First-principles data

crystal	symmetry	theory	remark	total magnetic moment per atom [μ_B/atom]	expt.
cubic iron oxide (FeO)	Fm-3m	PBEsol	in its own antiferromagnetic order	0.00	-
perovskite KCoF3	Pm-3m	LAK	in its own antiferromagnetic order	0.00	-
β-pyrochlore RbOs2O6	-	HSE06+D3	-	0.11	-
tetragonal YNi2B2C	I4/mmm	PBEsol	-	0.00	-
zinc blende MnS	-	MS2	in its own antiferromagnetic order	0.00	-
γ-Ni31Si12	-	optB86b-vdW	-	0.00	-
Co2MnGe	Fm-3m	PBE+D3	-	1.25	saturation moment per atom 1.27 μB (magnetisation measurement)
Cr23C6	Fm-3m	B3LYP	-	0.14	-
hexagonal Sc3In	P63/mmc	PBEsol	-	0.34	saturation moment per atom 0.03 μB
magnetite (Fe3O4)	Fd-3m	r2SCAN	-	0.57	saturation moment per atom 0.586 μB (approximate)
monoclinic MnSiO3	P21/c	revPBE+D3	D3 may have made this false; in its own antiferromagnetic order	0.00	-
olivine-type LiNiPO4	-	BLYP	in its own antiferromagnetic order	0.00	-
hexagonal Fe2(SeO3)3	P63/m	revPBE	in its own antiferromagnetic order	0.00	-
monoclinic K2FeGe3Se8	P21	BLYP	it relaxed far from the starting structure	0.00	-
L12 ScPt3	-	r2SCAN0	-	0.10	-
A15 Ti3Au	-	vdW-DF3-opt2	-	0.00	-
CoS2	Pa-3	PBEsol	-	0.29	saturation moment per atom 0.28 μB (bulk, printed per Co atom)
α-TiPd	-	RPBE	-	0.00	-
D03 Fe3Al	-	HSEsol	-	2.10	saturation moment per atom 1.3 μB
hcp CrH	-	B3LYP	in its own antiferromagnetic order	0.00	-
double perovskite Ba2GdNbO6	I4/m	r2SCAN+D4	-	0.70	-
lacunar spinel AlV4S8	F-43m	r2SCANh	-	0.54	-
tetragonal Fe2B	-	HSEsol	-	1.69	saturation moment per atom 1.27 μB (CuAl2 type)
pseudo-hollandite TlCr5Se8	-	revPBE	in its own antiferromagnetic order	0.00	-